Calculated properties

DFT (r2SCAN) gives an isolated 0.68 nm thick (110) slab of cubic iridium (Ir) in Fm-3m (5-layer slab at 300 K, current in the [1-10] direction, from site projections within atomic spheres) (remark: magnetic here, unlike the bulk, perhaps spuriously; functionals differ widely on its moments) a relative contribution of atomic layer 4 from the top to the ballistic conductance of 19.3 % and a relative contribution of atomic layer 5 from the top to the ballistic conductance of 22.5 %. r²SCAN+rVV10 predicts that PH3 on fluorinated α-Al2O3(1-102) (8.2 terminal and 8.2 bridging F per nm²) (molecular adsorbate, areal density 0.82 nm⁻²) (remark: the surface is metastable, as it has a lower form; a bond of the surface opens) has a net charge of the adsorbed species by Bader partitioning of 0.14 e and a shift in the local vacuum level above the surface upon adsorption of -1.75 eV. RPBE on rescaled r²SCAN geometries predicts that the point defect Cl_i in trigonal diniobium nitride (Nb2N) in P-31m (host N forced off its site and replaced there by Cl, exposed to 1 bar HCl + 1 bar H2, compound formation suppressed) (remark: not checked against measurements; the lowest interstitial has a host atom off its site, which may take a high barrier to reach; in the undisturbed crystal it would dissolve less, bind to vacancies more strongly and perhaps move faster) has a common logarithm of the equilibrium Cl-to-host atom ratio in solid solution at 100 °C of -74.2, a common logarithm of the equilibrium Cl-to-host atom ratio in solid solution at 400 °C of -43.5 and a common logarithm of the equilibrium Cl-to-host atom ratio in solid solution at 800 °C of -29.2. binary-encounter-Bethe (BEB) theory on G0W0 levels//ωB97X-D3(BJ) predicts that gaseous InMe2(O2CH) (name: (formato)dimethylindium) (remark: not checked against measurements) has an electron ionization (EI) cross-section peak energy of 82 eV. r²SCAN+rVV10 predicts that Se-substitutional Si in freestanding ML 1T-ZrSe2 (remark: depends on the cell's size; a carrier spreads over the cell; not checked against measurements) has a formation energy when neutral (from diamond-structure Si and solid Se) of 4.39 eV. DFT (r2SCAN) predicts that hydrogen interstitial at the As-core 90-degree Shockley partial in cubic aluminum arsenide (AlAs) in F-43m (Burgers vector 1/6⟨112⟩, line along ⟨110⟩, glide plane (111), core structure: glide set, with the double-period reconstruction, one defect per 16.1 Å of line) (remark: not checked against measurements) has an ε(+1/-1) − E_VBM in the bulk of 0.81 eV. DFT (r2SCAN) predicts that Ti on Hf's site next to interstitial Li in monoclinic HfO2 in P21/c (net spin 1 μB at charge +2 and 0 μB at charge +1) (remark: the same atoms are lower as another defect; one charge would lose its carrier to a band; the host also self-traps holes; such energies were too low in their lab check) has a vertical optical ionization energy, hole to the valence band, initial charge state +2 of 0.63 eV. HSE06 ΔSCF on r²SCAN+rVV10 geometries gives a surface O atom (bonded to 2 H and Zn; donating 2 H bonds to O; 0.6 Å above the adsorbate-free surface's top heavy atom) beside reacted SiH4 (split into SiH3 (on O) and H (on Zn)) on hydroxylated (0001) surface of wurtzite ZnO with 5.6 bridging OH groups per nm² (adsorbed at an areal density of 0.92/nm²) (remark: its lab check passed, but had no case like this; the slab has an unscreened polarization field; the slab's own field lowers the top's lines by roughly 0.2 eV against the substrate's; other products may be lower) an EB(O 1s) (adsorbate-free surface E_vac = 0, calibrated to one experimental line) of 535.62 eV and an O 1s chemical shift referenced to the substrate's own O 1s line of 2.51 eV. HISS predicts that missing O atom near the interface of a SiO2 film on GaN(1-100) (0.7 Å into the amorphous SiO2 from interface 1, at a site bonded to 1 Ga + 1 Si, Fermi level at the VBM of GaN, against O2 molecules) (remark: one site in one model; not checked against measurements) has an E_f (q = +2) of 2.19 eV, an E_f (q = +1) of 2.70 eV and an E_f (q = 0) of 4.31 eV. TASK gives interstitial H near the SiO2/Si(111) interface (amorphous SiO2 layer, 0.8 Å away from interface 2, bonded to 1 oxygen when the charge is +1 and to 1 silicon when it is -1) (remark: one site in one model; its rebonding leaves an atom further out short of a bond; the same calculation in HSE06 missed its lab check) a Hubbard U of the defect level, U_eff, with q = 0 as the middle charge state of 0.26 eV. rev-vdW-DF2 predicts that adsorbed Mn cluster of size n = 2 on Si(111) whose top Si atoms each carry one H (putative global minimum, including any reaction with the surface) (remark: the same calculation in r2SCAN+rVV10 missed its lab check; an atom lies within the surface; includes the cost of raising sunken adatoms to the surface; it reacts with the surface, and a lower structure may well be missing; its magnetic state differs between methods) has an energy per atom to break the cluster up completely into isolated adatoms on the surface of -0.23 eV. HSE06 on r²SCAN geometries predicts that a Ga atom (bonded to 6 O at 1.91 to 2.10 Å) in amorphous Ga2O3 (a-Ga2O3) (pristine structure from quench run 5) (remark: such values missed their lab check; a learned potential made the glass) has a C_Q(⁷¹Ga) of 8.9 MHz.